Calculated properties

Li substituting for Ga in Fe6GaSi [P4/mmm] (1 in 4) was studied in r²SCAN (remark: doubtful: it includes the strain energy of another functional's geometry), where its energy of substitution equals 1.35 eV.